- the gas-phase dissociative electron attachment e⁻ + Mo(CO)4(PF3) → Mo(CO)3(PF3)⁻ + CO: PBE0-D3(BJ)//ωB97X-D3(BJ) (remark: not checked against measurements) thermochemical threshold at 0 K -0.13 eV
- polar dissociation of an isolated SbO(OH)2 molecule to Sb(OH)2⁺ and O⁻ by electron impact: r2SCAN-D4//ωB97X-D3(BJ) (remark: not checked against measurements) thermochemical threshold at 0 K 9.35 eV
- the gas-phase dissociative ionization e⁻ + SeH(vinyl) → SeH⁺ + C2H3 + 2 e⁻: PBE0-D3(BJ)//ωB97X-D3(BJ) (remark: not checked against measurements) thermochemical threshold at 0 K 12.88 eV
- the gas-phase dissociative electron attachment e⁻ + C2HF3 → CF2⁻ + CHF, parent molecule: trifluoroethylene: PBE0-D3(BJ)//ωB97X-D3(BJ) (remark: not checked against measurements) thermochemical threshold at 0 K 4.67 eV
- dissociative electron ionisation of an isolated CBrI3 molecule into CBrI2⁺, atomic iodine and 2 outgoing electrons: ωB97M-V//ωB97X-D3(BJ) thermochemical threshold at 0 K 9.17 eV
- reaction TiCl3(NC4H8)(g) + e⁻ → TiCl3(g) + NC4H8⁻(g), ligand: pyrrolidino: r2SCAN-D4//ωB97X-D3(BJ) (remark: not checked against measurements) thermochemical threshold at 0 K 2.73 eV
- gas-phase dissociative electron attachment e⁻ + Mo(NtBu)2Cl2 → Mo(NtBu)Cl2⁻ + NtBu: PBE0-D3(BJ)//ωB97X-D3(BJ) (remark: not checked against measurements; a ground state's spin is unsure) thermochemical threshold at 0 K 2.93 eV
- electron-induced loss of a singly charged hydrogen cation from gas-phase BiH2 leaving neutral BiH and 2 free electrons: r2SCAN-D4//ωB97X-D3(BJ) (remark: not checked against measurements) thermochemical threshold at 0 K 15.73 eV
- gas-phase dissociative ionization e⁻ + TaCl3(OtBu) → TaCl2(OtBu) + Cl⁺ + 2 e⁻: r2SCAN-D4//ωB97X-D3(BJ) (remark: not checked against measurements) thermochemical threshold at 0 K 17.46 eV
- gas-phase dissociative attachment (e + CHF2OCH3 → OCH3 + CHF2⁻), parent molecule: difluoromethyl methyl ether: r2SCAN-D4//ωB97X-D3(BJ) (remark: not checked against measurements) thermochemical threshold at 0 K 3.48 eV
- gas-phase dissociative electron attachment e⁻ + SnMe3(NC4H8) → SnMe2(NC4H8) + CH3⁻, ligand: pyrrolidino: r2SCAN-D4//ωB97X-D3(BJ) (remark: not checked against measurements) thermochemical threshold at 0 K 2.61 eV
- dissociative electron ionisation of an isolated CF3I molecule into CF3⁺, atomic iodine and 2 outgoing electrons: PBE0-D3(BJ)//ωB97X-D3(BJ) thermochemical threshold at 0 K 11.30 eV
- the gas-phase ion-pair formation e⁻ + AlMe2Br → AlMeBr⁺ + CH3⁻ + e⁻: B2GP-PLYP-D3(BJ)//ωB97X-D3(BJ) (remark: not checked against measurements) thermochemical threshold at 0 K 10.29 eV
- the gas-phase ion-pair formation e⁻ + MoBr(CO)3 → Mo(CO)3⁺ + Br⁻ + e⁻: B2GP-PLYP-D3(BJ)//ωB97X-D3(BJ) (remark: not checked against measurements) thermochemical threshold at 0 K 8.01 eV
- the gas-phase dissociative ionization e⁻ + HfF(NMe2) → Hf(NMe2)⁺ + F + 2 e⁻: ωB97M-V//ωB97X-D3(BJ) (remark: not checked against measurements) thermochemical threshold at 0 K 12.71 eV
- gas-phase dissociative ionization e⁻ + InBr3(PMe3) → InBr3 + PMe3⁺ + 2 e⁻: PBE0-D3(BJ)//ωB97X-D3(BJ) (remark: not checked against measurements) thermochemical threshold at 0 K 9.11 eV
- reaction IrCl(PF3)2(g) + e⁻ → Ir(PF3)2⁻(g) + Cl(g): r2SCAN-D4//ωB97X-D3(BJ) (remark: not checked against measurements) thermochemical threshold at 0 K 1.86 eV
- gas-phase dissociative electron attachment e⁻ + NbCl4(SMe) → NbCl3(SMe)⁻ + Cl: PBE0-D3(BJ)//ωB97X-D3(BJ) (remark: not checked against measurements) thermochemical threshold at 0 K 0.82 eV
- the gas-phase ion-pair formation e⁻ + AsHMe → AsH⁻ + CH3⁺ + e⁻: CCSD(T)//ωB97X-D3(BJ) (remark: not checked against measurements) thermochemical threshold at 0 K 11.21 eV
- gas-phase dissociative electron attachment e⁻ + MoOCl(NMe2) → MoOCl + NMe2⁻: B2GP-PLYP-D3(BJ)//ωB97X-D3(BJ) (remark: not checked against measurements; a ground state's spin is unsure) thermochemical threshold at 0 K 3.02 eV
- gas-phase dissociative ionization e⁻ + WO2(NMe2) → WO2⁺ + NMe2 + 2 e⁻: PBE0-D3(BJ)//ωB97X-D3(BJ) (remark: not checked against measurements) thermochemical threshold at 0 K 13.02 eV
- the gas-phase ion-pair formation e⁻ + MoMeCl → MoCl⁺ + CH3⁻ + e⁻: CCSD(T)//ωB97X-D3(BJ) (remark: not checked against measurements) thermochemical threshold at 0 K 10.40 eV
- gas-phase dissociative electron attachment e⁻ + GaHMeCl → GaMeCl⁻ + H: PBE0-D3(BJ)//ωB97X-D3(BJ) (remark: not checked against measurements) thermochemical threshold at 0 K 1.40 eV
- gas-phase ion-pair formation e⁻ + ScCp → Sc⁺ + Cp⁻ + e⁻: CCSD(T)//ωB97X-D3(BJ) (remark: not checked against measurements) thermochemical threshold at 0 K 8.35 eV